Task: estimate the r2SCAN+rVV10 result for C14H7NaO8 (space group P-1).
Answer: H 1s PDOS per atom integrated over occupied states 0.6, occupied H 1s band centre relative to the VBM -6.17 eV, C 2p PDOS per atom integrated over occupied states 2.5, occupied C 2p band centre relative to the VBM -5.19 eV, O 2p PDOS per atom integrated over occupied states 4.6 and occupied O 2p band centre relative to the VBM -3.72 eV

Q: What does r2SCAN give for Chevrel-phase NaMo6Se8?
A: The Mo 4d PDOS per atom integrated over occupied states is 5.1, the E_F-referenced center of mass of the occupied Mo 4d partial DOS is -2.47 eV, the Se 4p PDOS per atom integrated over occupied states is 4.4 and the E_F-referenced center of mass of the occupied Se 4p partial DOS is -3.22 eV.

Task: estimate the r2SCAN result for AgTaF6 (space group P42/mcm).
Answer: Ag 4d PDOS per atom integrated over occupied states 10, occupied Ag 4d band centre relative to the VBM -0.39 eV, Ta 5d PDOS per atom integrated over occupied states 2.0, occupied Ta 5d band centre relative to the VBM -5.63 eV, F 2p PDOS per atom integrated over occupied states 5.5 and occupied F 2p band centre relative to the VBM -4.18 eV

Q: What does r2SCAN give for Na4CdGe2Se6 (space group C2)?
A: The Cd 4d PDOS per atom integrated over occupied states is 10, the occupied Cd 4d band centre relative to the VBM is -7.68 eV, the Ge 4s PDOS per atom integrated over occupied states is 1.3, the occupied Ge 4s band centre relative to the VBM is -8.91 eV, the Ge 4p PDOS per atom integrated over occupied states is 2.4 and the Se 4p PDOS per atom integrated over occupied states is 4.9.

Q: What does r2SCAN give for MgGe(PO4)2 (space group C2/m, No. 12)?
A: The O 2p PDOS per atom integrated over occupied states is 5.1 and the occupied O 2p band centre relative to the VBM is -3.38 eV.

Task: estimate the r2SCAN+rVV10 result for C18H14N8 (space group P-1, No. 2).
Answer: C 2p PDOS per atom integrated over occupied states 2.8, occupied C 2p band centre relative to the VBM -4.82 eV, H 1s PDOS per atom integrated over occupied states 0.7, occupied H 1s band centre relative to the VBM -6.37 eV, N 2p PDOS per atom integrated over occupied states 3.2 and occupied N 2p band centre relative to the VBM -4.60 eV

Task: estimate the r2SCAN result for Ba2Sr5Zn (space group Pbam, No. 55).
Answer: Ba 5p PDOS per atom integrated over occupied states 6.0, E_F-referenced center of mass of the occupied Ba 5p partial DOS -14.43 eV, Zn 3d PDOS per atom integrated over occupied states 10 and E_F-referenced center of mass of the occupied Zn 3d partial DOS -7.14 eV

Task: estimate the r2SCAN result for Fe2CoAl (space group P4mm).
Answer: Fe 3d PDOS per atom integrated over occupied states 6.8, E_F-referenced center of mass of the occupied Fe 3d partial DOS -2.68 eV, Co 3d PDOS per atom integrated over occupied states 7.9, E_F-referenced center of mass of the occupied Co 3d partial DOS -2.39 eV, Al 3p PDOS per atom integrated over occupied states 2.6 and E_F-referenced center of mass of the occupied Al 3p partial DOS -4.06 eV

Task: estimate the r2SCAN+rVV10 result for La4SbSe3 (space group Cmmm, No. 65).
Answer: La 5d PDOS per atom integrated over occupied states 2.1, La 4f PDOS per atom integrated over occupied states 0.2, E_F-referenced center of mass of the occupied La 4f partial DOS -2.19 eV, Sb 5s PDOS per atom integrated over occupied states 1.4, E_F-referenced center of mass of the occupied Sb 5s partial DOS -9.39 eV and Sb 5p PDOS per atom integrated over occupied states 3.7

Task: estimate the r2SCAN+U result for Sr4ZnFe3O12 (space group Im-3m, No. 229).
Answer: Zn 3d PDOS per atom integrated over occupied states 9.8, E_F-referenced center of mass of the occupied Zn 3d partial DOS -4.91 eV, Fe 3d PDOS per atom integrated over occupied states 5.6, E_F-referenced center of mass of the occupied Fe 3d partial DOS -5.58 eV, O 2p PDOS per atom integrated over occupied states 5.1 and E_F-referenced center of mass of the occupied O 2p partial DOS -2.29 eV

Task: estimate the r2SCAN result for SrCaPd10 (space group Pmmm).
Answer: Pd 4d PDOS per atom integrated over occupied states 9.4 and E_F-referenced center of mass of the occupied Pd 4d partial DOS -2.51 eV

Task: estimate the r2SCAN+rVV10 result for BiIn2AlS6 (space group C2/c, No. 15).
Answer: Al 3p PDOS per atom integrated over occupied states 1.6, S 3p PDOS per atom integrated over occupied states 4.7 and occupied S 3p band centre relative to the VBM -2.30 eV

Task: estimate the r2SCAN+rVV10 result for CsRe3S4Br2 (space group P21/c, No. 14).
Answer: Cs 5p PDOS per atom integrated over occupied states 6.0, occupied Cs 5p band centre relative to the VBM -7.39 eV, Re 5d PDOS per atom integrated over occupied states 5.5, occupied Re 5d band centre relative to the VBM -2.99 eV, S 3p PDOS per atom integrated over occupied states 4.4 and occupied S 3p band centre relative to the VBM -3.05 eV

Q: What does r2SCAN+rVV10 give for C3H7NO2S (cysteine) (space group P21/c, No. 14)?
A: The C 2p PDOS per atom integrated over occupied states is 2.4, the occupied C 2p band centre relative to the VBM is -5.24 eV, the H 1s PDOS per atom integrated over occupied states is 0.6, the occupied H 1s band centre relative to the VBM is -5.99 eV, the O 2p PDOS per atom integrated over occupied states is 4.7 and the occupied O 2p band centre relative to the VBM is -2.69 eV.

Q: What does r2SCAN give for CsRb3Mg2Pb2 (space group Pm, No. 6)?
A: The Pb 6p PDOS per atom integrated over occupied states is 4.0 and the occupied Pb 6p band centre relative to the VBM is -0.75 eV.

Task: estimate the r2SCAN+rVV10 result for Pb2Fe(CN)6 (space group P-3).
Answer: Pb 6s PDOS per atom integrated over occupied states 1.9, occupied Pb 6s band centre relative to the VBM -5.84 eV, Pb 6p PDOS per atom integrated over occupied states 1.0, occupied Pb 6p band centre relative to the VBM -4.08 eV, Fe 3d PDOS per atom integrated over occupied states 6.8 and occupied Fe 3d band centre relative to the VBM -1.55 eV